a-GaZnO (Ga:Zn = 5:1), O atom (bonded to 2 Ga and 1 Zn; 2.65 Å from the defect) at interstitial H (charge +1; as a hydroxyl; nearest metals Ga at 2.5 Å, Ga at 2.5 Å, Ga at 2.8 Å, Zn at 3.1 Å and Zn at 3.3 Å) by HSE06 on r2SCAN geometries (remark: such values missed their lab check; a learned potential made the glass) → quadrupole coupling C_Q of ¹⁷O 4.36 MHz
a-InZnO (In:Zn = 2:1), O atom (bonded to 2 In and 2 Zn; 3.39 Å from the defect) at interstitial H (charge +1; as a hydroxyl; nearest metals In at 2.6 Å, In at 2.7 Å, In at 3.0 Å, In at 3.1 Å and In at 3.1 Å) by HSE06 on r2SCAN geometries (remark: such values missed their lab check; a learned potential made the glass; includes a lasting rearrangement of the glass; the sign means little, as η is near 1) → quadrupole coupling C_Q of ¹⁷O -2.64 MHz
In-Ga-Zn oxide (amorphous, 3:2:1 metal atomic ratio), O atom (bonded to 3 In and 1 Zn; 2.55 Å from the defect) at an O vacancy with one H 2.8 Å away (charge -1; as H on metal; the missing O was bonded to 4 In; the metals nearest to the vacant site are In at 1.7 Å, In at 2.0 Å, In at 2.2 Å, In at 2.4 Å and Ga at 3.4 Å) by HSE06 on r2SCAN geometries (remark: such values missed their lab check; a learned potential made the glass; it may ionize in a larger cell; metals trap two of the electrons, and in HSE06 such forms are almost never as stable as charge +1) → quadrupole coupling C_Q of ¹⁷O 3.68 MHz
a-GaZnO (Ga:Zn = 1:1), O atom (neighbours Ga at 1.83 Å (which has 4 O), Ga at 1.84 Å (4 O), Zn at 2.08 Å (4 O); 2.72 Å from the defect) at interstitial H (charge -1; as H on metal; nearest metals Zn at 1.7 Å, Zn at 1.8 Å, Ga at 3.0 Å, Ga at 3.1 Å and Ga at 3.1 Å) by HSE06 on r2SCAN geometries (remark: such values missed their lab check; a learned potential made the glass; usually not the lowest form at this charge) → quadrupole coupling C_Q of ¹⁷O 5.18 MHz, field-gradient asymmetry η 0.61
amorphous In2O3, O atom (bonded to 4 In; 3.68 Å from the defect) at interstitial H (charge -1; as a hydroxyl; nearest metals In at 2.5 Å, In at 2.6 Å, In at 2.8 Å, In at 2.9 Å and In at 3.3 Å) by LAK on r2SCAN geometries (remark: such values missed their lab check; a learned potential made the glass; it may ionize in a larger cell; metals trap two of the electrons, and in HSE06 such forms are almost never as stable as charge +1; the sign means little, as η is near 1) → quadrupole coupling C_Q of ¹⁷O -0.95 MHz
amorphous In-Ga-Zn oxide (In:Ga:Zn = 1:2:1), O atom (bonded to 3 In and 1 Zn; 3.42 Å from the defect) at an O vacancy (charge 0; the missing O was bonded to 1 In and 2 Zn; nearest metals Zn at 1.6 Å, In at 1.6 Å, Zn at 1.9 Å, Ga at 3.4 Å and Ga at 3.6 Å) by r2SCAN (remark: such values missed their lab check; a learned potential made the glass) → quadrupole coupling C_Q of ¹⁷O -1.09 MHz, field-gradient asymmetry η 0.33
In-Ga-Zn oxide (amorphous, 4:1:1 metal atomic ratio), O atom (bonded to 2 In, 1 Ga and 1 Zn; 2.83 Å from the defect) at an O vacancy holding one H (charge +1; as H on metal; the missing O was bonded to 3 In; nearest metals In at 2.1 Å, In at 2.2 Å, In at 2.9 Å, In at 3.7 Å and In at 3.7 Å) by LAK on r2SCAN geometries (remark: such values missed their lab check; a learned potential made the glass) → quadrupole coupling C_Q of ¹⁷O 2.54 MHz
amorphous In-Ga oxide (In:Ga = 1:5), O atom (bonded to 1 In and 2 Ga; 2.98 Å from the defect) at an O vacancy holding two H (charge 0; as two H on metals; the missing O was bonded to 1 In and 2 Ga; nearest metals Ga at 2.0 Å, In at 2.0 Å, Ga at 2.4 Å, Ga at 3.0 Å and Ga at 3.2 Å) by r2SCAN (remark: such values missed their lab check; a learned potential made the glass) → quadrupole coupling C_Q of ¹⁷O 5.15 MHz, field-gradient asymmetry η 0.48
amorphous In-Ga oxide (In:Ga = 1:1), O atom (bonded to 2 In and 1 Ga at 1.91 to 2.13 Å), defect-free, quenched sample 5 by HSE06 on r2SCAN geometries (remark: such values missed their lab check; a learned potential made the glass) → quadrupole coupling C_Q of ¹⁷O 6.19 MHz
In-Ga-Zn oxide (amorphous, 2:3:1 metal atomic ratio), O atom (bonded to 1 Ga and 2 Zn at 1.79 to 2.01 Å), defect-free, melt-quenched sample 8 by HSE06 on r2SCAN geometries (remark: such values missed their lab check; a learned potential made the glass) → quadrupole coupling C_Q of ¹⁷O 5.08 MHz
low-density amorphous structure of InGaZnO4 at 5.53 grams per cubic centimetre, O atom (of a hydroxyl; neighbours In at 2.09 Å (which has 5 O), In at 2.18 Å (5 O); H at 0.968 Å; 0.97 Å from the defect) at interstitial H (charge +1; as a hydroxyl; nearest metals In at 2.5 Å, In at 2.6 Å, Ga at 2.9 Å, In at 3.2 Å and In at 3.5 Å) by r2SCAN (remark: such values missed their lab check; a learned potential made the glass; the sign means little, as η is near 1) → quadrupole coupling C_Q of ¹⁷O -6.70 MHz, field-gradient asymmetry η 0.93
a-GaZnO (Ga:Zn = 2:1), O atom (bonded to 2 Ga and 1 Zn; 2.71 Å from the defect) at interstitial H (charge +1; as a hydroxyl; nearest metals Ga at 2.3 Å, Ga at 2.4 Å, Ga at 2.6 Å, Ga at 3.3 Å and Ga at 3.3 Å) by HSE06 on r2SCAN geometries (remark: such values missed their lab check; a learned potential made the glass; the sign means little, as η is near 1) → quadrupole coupling C_Q of ¹⁷O -4.25 MHz